| crystal | case | functional | remark | result |
|---|---|---|---|---|
| Si(100)-(2×1), with one F on each dimer atom | etch step (*Si)2(*SiF)CF + HF(g) → (*Si)(*SiF)CHF + *SiF (HF breaking the C-Si back bond; C in place of the reacting Si atom), 1.18 nm² cell | rev-vdW-DF2//r2SCAN+rVV10 | r2SCAN+rVV10 missed its lab check on barriers | energy barrier from the adsorbed reactants to the transition state 1.69 eV; barrier height relative to the separated reactants 1.34 eV; reverse activation energy 2.11 eV |
| methylated a-SiO2 (SiOCH model) with 2.8 Si-CH3 and 1.4 OH per nm² | reaction Ru(chd)(CO)3 → Ru(chd)(CO)2* + CO (Ru(chd)(CO)3 = tricarbonyl(1,3-cyclohexadiene)ruthenium), 1.45 nm² cell | optB88-vdW//r2SCAN+rVV10 | r2SCAN+rVV10 missed its lab check on barriers; one patch of a glass that a learned potential made; the slab may have a lower form | E_a from the adsorbed state 1.51 eV; TS energy relative to separated reactants 0.67 eV |
| a-Si3N4 with 4.3 NH2/nm² and 4.3 NH/nm² | reaction N-H* + SiH3(NiPr2) → N-SiH3* + HNiPr2 (SiH3(NiPr2) = (diisopropylamino)silane), 1.16 nm² cell | rev-vdW-DF2//r2SCAN+rVV10 | r2SCAN+rVV10 missed its lab check on barriers; a lower path may exist; its edge-sharing tetrahedra may be unusually reactive; one patch of a glass that a learned potential made; the slab has a lower form | E_a from the adsorbed state 1.17 eV; TS energy relative to separated reactants 0.58 eV |
| hydroxylated (0001) surface of wurtzite ZnO with 5.6 bridging OH groups per nm² | reaction O-H* + HfCl4 → O-HfCl3* + HCl, 1.08 nm² cell | HSE06-D3(BJ)//r2SCAN+rVV10 | r2SCAN+rVV10 missed its lab check on barriers; includes a rearrangement of the surface; other bonds change too; the polar slab has an unscreened field | E_a from the adsorbed state 0.99 eV |
| bare W(110) surface | reaction Mo(NMe2)4 → Mo(NMe2)3* + NMe2* (Mo(NMe2)4 = tetrakis(dimethylamido)molybdenum), 1.13 nm² cell | optB88-vdW//r2SCAN+rVV10 | r2SCAN+rVV10 missed its lab check on barriers; a higher saddle may lie on the way; a lower, reacted state exists; other bonds change too; the adsorbed molecule has a nearly broken bond | E_a from the adsorbed state 0.04 eV |
| amorphous HfO2 with 6.7×10¹⁴ F atoms/cm² | ligand transfer F* + Al(CH3)3 → CH3* + AlF(CH3)2, which hands CH3 to a top Hf atom (originally bonded to 5 F and 1 O), 1.19 nm² cell | RPBE//r2SCAN+rVV10 | r2SCAN+rVV10 missed its lab check on barriers; a higher saddle may lie on the way; a lower path may exist; one patch of a glass that a learned potential made; the surface is metastable, as it has a lower form | intrinsic activation energy (relative to the adsorbed reactant) 1.21 eV; TS energy relative to separated reactants 0.91 eV; E_a,rev (from the adsorbed products) 1.39 eV; overall barrier including desorption (largest rise from any state to a later one) 1.21 eV |
| amorphous TiO2 surface bearing 4.1 OH groups per nm² | reaction O-H* + MoCp2H2 → O-MoH2(C5H5)* + CpH (MoCp2H2 = bis(cyclopentadienyl)dihydridomolybdenum), 1.46 nm² cell | HSE06-D3(BJ)//r2SCAN+rVV10 | r2SCAN+rVV10 missed its lab check on barriers; a lower path may exist; one patch of a glass that a learned potential made | E_a from the adsorbed state 1.56 eV; TS energy relative to separated reactants -0.03 eV |
| Cl-passivated Si(001)-(2×1) | reaction SiH4(g) + Cl* → H* + SiH3Cl(g) (exchange with a surface group; the two bonds swap partners) at a surface Ge atom next to Ge, 2.36 nm² cell | HSE06-D3(BJ)//r2SCAN+rVV10 | not checked against measurements; a higher saddle may lie on the way; other bonds change too; the saddle covers only a later part of the step | activation barrier from the adsorbed state 1.35 eV; transition state energy with respect to the isolated reactants 1.17 eV; activation energy of the reverse reaction starting from the adsorbed products 1.37 eV |
| hydrogen-terminated germanium (110) with one Ge-H bond per top-layer atom | etch step (*Ge)(*GeH)2GeH + HF(g) + NH3(g) → (*Ge)(*GeH)2GeF + H2(g) + NH3(g) (HF replacing H, with NH3 as the proton's relay), 1.36 nm² cell | HSE06-D3(BJ)//r2SCAN+rVV10 | r2SCAN+rVV10 missed its lab check on barriers | energy barrier from the adsorbed reactants to the transition state 1.52 eV; barrier height relative to the separated reactants 0.67 eV; reverse barrier height measured from the adsorbed product state 1.23 eV |
| bare Ru(0001) surface | reaction EtSH → SEt* + H* (by S-H scission; EtSH = ethanethiol), 1.01 nm² cell | r2SCAN+rVV10 | this method missed its lab check on barriers | E_a from the adsorbed state 0.18 eV; TS energy relative to separated reactants -1.76 eV |
| amorphous Al2O3 with 7.2 OH per nm² | reaction HfCp2Cl2 → Hf(C5H5)2Cl* + Cl* (HfCp2Cl2 = dichlorobis(cyclopentadienyl)hafnium), 1.11 nm² cell | r2SCAN+rVV10 | this method missed its lab check on barriers; one patch of a glass that a learned potential made; the slab has a lower form | E_a from the adsorbed state 0.18 eV; TS energy relative to separated reactants -1.21 eV |
| clean Si(001)-2×1, strained by −3.0% in its plane | reaction In (adatom) + Si (top layer) → In (top layer) + Si (adatom) (an adatom's exchange into the top layer), 2.22 nm² cell | r2SCAN+rVV10 | not checked against measurements | E_a 1.82 eV; reverse activation energy 0.65 eV; overall reaction barrier, maximum energy rise from any state to a subsequent state 1.82 eV |
| Cu2O(100) with a bridging OH density of 5.6 nm⁻², as a model of the native oxide on Cu | reaction O-H* + MoOCl4 → O-MoOCl3* + HCl, 1.43 nm² cell | HSE06-D3(BJ)//r2SCAN+rVV10 | r2SCAN+rVV10 missed its lab check on barriers; a spin crossing wasn't calculated; an electron probably moves on adsorption; its electronic state is in doubt | E_a from the adsorbed state 0.72 eV |
| Si(001)-(2×1):H with one C atom immediately below the reaction site, which is itself not part of the H coverage | reaction SiHCl3(g) → SiHCl2* + Cl* (dissociative adsorption) at the two atoms of one dimer (bare Si and bare Si), 2.36 nm² cell | HSE06-D3(BJ)//r2SCAN+rVV10 with a ωB97M-V cluster correction | r2SCAN+rVV10 missed its lab check on barriers | activation barrier from the adsorbed state 0.18 eV; transition state energy with respect to the isolated reactants -0.38 eV; reverse activation energy 2.37 eV; overall reaction barrier, maximum energy rise from any state to a subsequent state 0.18 eV |